ordered InP$_{0.6}$As$_{0.4}$ in R3m | PBEsol (remark: doubtful: the gap is so narrow that the bands may be inverted) | conduction-band effective mass 0.02 m_e
(110)-oriented zinc blende Si$_{0.5}$Ge$_{0.5}$ surface in F$\bar{4}$3m, 5.9 Å film with H-terminated surfaces | PBEsol | electron affinity (EA) 3.25 eV
YLuB$_{4}$C$_{4}$ in P4/m | r²SCAN | density of states within about 0.4 eV of the Fermi energy 0.159 states/eV per atom
B2 AlCo | PBE (remark: doubtful) | V/N 11.6 Å³ per atom
Mg$_{4}$Ag$_{3}$Au in Im$\bar{3}$m, Cu substitutional on Mg (CuMg), 1 out of 16 | PBEsol (remark: doubtful) | density of states within about 0.4 eV of the Fermi energy 0.315 states/eV per atom
(11$\bar{2}$0)-oriented TiNbCN surface in P3m1, slab thickness = 4.4 Å | PBEsol | workfunction 3.81 eV
ordered Sn$_{0.5}$Ge$_{0.5}$Te in Cm | PET-OMat-S (machine-learned potential) | formation energy per atom -0.19 eV atom⁻¹
ordered Al$_{0.5}$Ga$_{0.5}$P in P$\bar{4}$m2, neutral Al antisite on the Ga site (AlGa) (site 1 of 2), supercell of 24 atoms | PBE | average displacement of first-nearest-neighbor atoms away from the defect site -0.005 Å | largest host-atom relaxation distance 0.005 Å
(111)-oriented antifluorite Li$_{2}$O surface, slab thickness = 16.0 Å | PBEsol (remark: doubtful: it includes the strain energy of another functional's geometry) | surface formation energy 0.63 J/m^2
WVSe2Te2 in P-6m2, neutral Se interstitial, 24-atom cell | rVV10 | largest host-atom relaxation distance 1.345 Å
HfWTi$_{2}$O$_{8}$ in Cmm2, Bi substitutional on Ti (BiTi) (site 2 of 2), 1 out of 4 | PBE | density of states within about 0.4 eV of the Fermi energy 0.319 states/eV per atom | spin polarisation of the electronic states near the Fermi level 47.41 % | total spin magnetic moment of the cell 2.949 Bohr magnetons | largest on-site spin moment 0.486 Bohr magnetons
(11$\bar{2}$0)-oriented Na$_{3}$Ag$_{2}$Cl$_{5}$ surface in R$\bar{3}$m, slab thickness = 6.1 Å | PBE | electron affinity (EA) 2.87 eV